| Formula | Space group | System | Theory | Remark | Result |
|---|---|---|---|---|---|
| the reaction SiH3N(CH3)2* → SiH2N(CH3)2* + H* on Si-terminated C54-TiSi2(111) precovered with 8.8 CH3 per nm² | - | 1.36 nm² cell | harmonic transition-state theory on rev-vdW-DF2 | this method missed its lab check on clean surfaces' barriers; the surface itself rearranges; an adsorbed state may be short-lived; it may split as it lands; the barrier may be far too high, as the path may not begin at the reactant's lowest pose; the layer rearranges into a higher form than its reference, and a lower one may exist; may include a further rebuilding of the surface; may be too fast, as any rise to the separated fragments isn't counted | log10 of the forward rate constant in s⁻¹ (200 °C) 0.0; log10 of the forward rate constant in s⁻¹ (300 °C) 1.9; log10 of the forward rate constant in s⁻¹ (400 °C) 3.3 |
| reaction Ir(cyclo[CCH2CH2CHCHCH2CH2CH])(EtCp)* → Ir(EtCp)* + cyclo[CCH2CH2CHCHCH2CH2CH]* on Si-terminated IrSi(011) (axes b < a < c) | - | - | harmonic transition-state theory on optB88-vdW//rev-vdW-DF2 | the same calculation in rev-vdW-DF2 missed its lab check on barriers; the barrier may be far too high, as the path may not begin at the reactant's lowest pose | log10 of the forward rate constant in s⁻¹ (200 °C) -0.2; log10 of the forward rate constant in s⁻¹ (300 °C) 2.2; log10 of the forward rate constant in s⁻¹ (400 °C) 3.9; log10 of the backward rate constant in s⁻¹ (300 °C, per site at unit coverages) -4.0 |
| zircon-type HfSiO4 | - | O monovacancy next to the H interstitial (V_O–H_i), charge state -3 | r2SCAN | such values missed their lab check, which had only other elements; the frozen core may make Hf's shifts 10 to 20% too large | initial-state Hf 4f binding-energy shift from the perfect crystal (one atom 1.6 Å from the defect's centre) -3.20 eV; initial-state Hf 4f binding-energy shift from the perfect crystal (one atom 2.1 Å from the defect's centre) -1.97 eV |
| Ni2Al3 | P-3m1 | interstitial S, most stable site, S takes a site of Ni and pushes that atom out, S next to 7 Al, host Ni displaced off the lattice sites, S taken from H2S with release of H2 | RPBE on rescaled r2SCAN geometries | not checked against measurements; the lowest interstitial has a host atom off its site, which may take a high barrier to reach; in the undisturbed crystal it would dissolve less, bind to vacancies more strongly and perhaps move faster | solution energy (without zero-point energy) 1.58 eV; solution energy (with zero-point energy from r2SCAN) 1.49 eV |
| aqueous cleavage of the Ge-Ge bond of Ge(OGeH3)2(GeH3)-GeH3 (a cluster model of germanium under its native oxide) by OH⁻ | - | associative attack at 1 molar etchant, with 3 more water molecules included explicitly | LC-ωPBE-D3(BJ)/SMD//B3LYP-D4 | this method missed its lab check; ωB97M-V's barriers for Ge and SiGe are far above those from measured etch rates | Gibbs energy barrier at 25 °C (largest rise from the reactants or any minimum reached first) 81.9 kJ/mol; log10 of the Eyring rate per bond in s⁻¹ (25 °C, 1 mol/L of etchant) -1.6 |
| amorphous mixed oxide of indium, gallium and zinc in the atomic proportions 2:3:1 | - | O atom (bonded to 1 In, 2 Ga and 1 Zn; to 1 In and 2 Ga without the defect; 2.64 Å from the defect) at interstitial H (charge -1; as H on metal; nearest metals Ga at 1.7 Å, Zn at 1.7 Å, Ga at 2.5 Å, In at 3.5 Å and In at 3.6 Å) | r2SCAN | such values missed their lab check; a learned potential made the glass; usually not the lowest form at this charge; includes a lasting rearrangement of the glass; the sign means little, as η is near 1 | quadrupole coupling C_Q of ¹⁷O 1.77 MHz; field-gradient asymmetry η 0.95 |
| Cu | Fm-3m | Ir-C pair (Ir on Cu's site and interstitial C), 108-site supercell, 1.89 Å apart, sharing 4 host neighbours, C beside 5 Cu | r2SCAN | not checked against measurements | binding energy (positive if they attract) 0.494 eV |
| Ga vacancy near the Si3N4/Al0.25Ga0.75N interface, polar faces | - | depth 5.8 Å into Al0.25Ga0.75N from interface 1 (metal-face Al0.25Ga0.75N(0001)/Si3N4 interface), bonded to 4 N | HSE06 | one site in one model; a metastable level; the defect moves or rebonds away from this site; this method missed its lab check | transition level above valence band of Al0.25Ga0.75N (+3/0) 1.21 eV |
| GaAs(110) (clean surface) | - | C atom (bonded to H, 2 C and Zr; one of 5 alike) of intact adsorbed ZrCp(NMe2)3, adsorption density 0.74 nm⁻² | HSE06 ΔSCF on r2SCAN+rVV10 geometries | its lab check passed, but had no case like this | core-level C 1s binding energy (from the vacuum level of the adsorbate-free surface, calibrated to one measured line) 289.76 eV |
| ferroelectric Pca2_1 Hf0.5Zr0.5O2(001) film sandwiched between Mo(110) electrodes under short-circuit conditions | - | film of 8 cation layers, cation-ordered alloy, lattice-matched bcc Mo, sharp interfaces and a single domain, cubic fluorite as the P = 0 reference, upward polarization, one extra H atom between bottom-counted cation planes 6 and 7, areal density (1/79) Å⁻², no net charge in the cell, plane numbering starting at the interface P points away from | r2SCAN+rVV10 | not checked against measurements | density of states at the Fermi level in cation plane 7 0.011 per eV per cation; density of states at the Fermi level in cation plane 8 0.17 per eV per cation |
| crystalline ZrF4 | C2/c | etch reaction ZrF4(s) + 3 Hacnac(g) → ZrF(acnac)3(g) + 3 HF(g) (acnac = 4-iminopent-2-en-2-olate) | r2SCAN+rVV10 | - | overall reaction energy per atom removed 3.02 eV |
| amorphous mixed oxide of indium, gallium and zinc in the atomic proportions 1:3:6 | - | O atom (bonded to 1 Ga and 2 Zn; 3.41 Å from the defect) at an O vacancy (charge +2; the missing O was bonded to 4 Zn; nearest metals Zn at 2.1 Å, Zn at 2.6 Å, Zn at 2.8 Å, Zn at 2.9 Å and Ga at 3.5 Å) | r2SCAN | such values missed their lab check; a learned potential made the glass | quadrupole coupling C_Q of ¹⁷O 4.94 MHz; field-gradient asymmetry η 0.19 |